Calculated properties

Q: What does DFT-HSE06 give for a defect pair of Zn replacing Ga and O replacing As (Zn(Ga)–O(As)) in cubic GaAs (minimum-energy configuration at every charge state)?
A: The change in formation energy at a hydrostatic volume change of -1.5% (charge 0) is -116 meV, the change in formation energy at a hydrostatic volume change of +1.5% (charge 0) is 107 meV, the change in formation energy at -2% biaxial strain in the (001) plane in the most favourable orientation (charge 0) is -200 meV, the change in formation energy at +2% biaxial strain in the (001) plane in the most favourable orientation (charge 0) is 144 meV, the change in formation energy at -1% strain under uniaxial stress along [110] in the most favourable orientation (charge 0) is -74 meV and the change in formation energy at +1% strain under uniaxial stress along [110] in the most favourable orientation (charge 0) is 7 meV.

Task: estimate the DFT-HSE06 result for Si on Al's site next to Zn on Al's site in alpha-Al2O3 (R-3c) (in its lowest form at each charge) (remark: the pair may not be bound; not checked against measurements).
Answer: change in formation energy at a hydrostatic volume change of -1.5% (charge -2, Fermi level at the valence band top) 361 meV, change in formation energy at a hydrostatic volume change of +1.5% (charge -2, Fermi level at the valence band top) -362 meV, change in formation energy at -2% biaxial strain in the (001) plane (charge -2, Fermi level at the valence band top) 738 meV, change in formation energy at +2% biaxial strain in the (001) plane (charge -2, Fermi level at the valence band top) -1225 meV, change in formation energy at -1% strain under uniaxial stress along [100] in the most favourable orientation (charge -2, Fermi level at the valence band top) 112 meV and change in formation energy at +1% strain under uniaxial stress along [100] in the most favourable orientation (charge -2, Fermi level at the valence band top) -239 meV

Q: What does DFT-HSE06 give for a defect pair of Zr replacing Al and Zn replacing Al (Zr(Al)–Zn(Al)) in 2H-AlN (minimum-energy configuration at every charge state) (remark: not checked against measurements)?
A: The change in formation energy at a hydrostatic volume change of -1.5% (charge -1, Fermi level at the valence band top) is 265 meV, the change in formation energy at a hydrostatic volume change of +1.5% (charge -1, Fermi level at the valence band top) is -260 meV, the change in formation energy at -2% biaxial strain in the (001) plane (charge -1, Fermi level at the valence band top) is 916 meV, the change in formation energy at +2% biaxial strain in the (001) plane (charge -1, Fermi level at the valence band top) is -916 meV, the change in formation energy at -1% strain under uniaxial stress along [100] in the most favourable orientation (charge -1, Fermi level at the valence band top) is 153 meV and the change in formation energy at +1% strain under uniaxial stress along [100] in the most favourable orientation (charge -1, Fermi level at the valence band top) is -176 meV.

Task: estimate the DFT-HSE06 result for Mg on In's site next to N on O's site in bixbyite In2O3 (Ia-3) (in its lowest form at each charge) (remark: the pair may not be bound; the supercell may bias an open shell's anisotropy; not checked against measurements).
Answer: change in formation energy at a hydrostatic volume change of -1.5% (charge -1, Fermi level at the valence band top) -12 meV, change in formation energy at a hydrostatic volume change of +1.5% (charge -1, Fermi level at the valence band top) 1 meV, change in formation energy at -2% biaxial strain in the (001) plane in the most favourable orientation (charge -1, Fermi level at the valence band top) -103 meV, change in formation energy at +2% biaxial strain in the (001) plane in the most favourable orientation (charge -1, Fermi level at the valence band top) -68 meV, change in formation energy at -1% strain under uniaxial stress along [110] in the most favourable orientation (charge -1, Fermi level at the valence band top) -17 meV and change in formation energy at +1% strain under uniaxial stress along [110] in the most favourable orientation (charge -1, Fermi level at the valence band top) -12 meV